Computed values

Crystal	Method	Ea relative to separately adsorbed reactants [eV]
the reaction MoOCl4* + Si* → MoOCl3* + SiCl* on Si-terminated hexagonal MoSi2(10-11)	RPBE//rev-vdW-DF2	0.65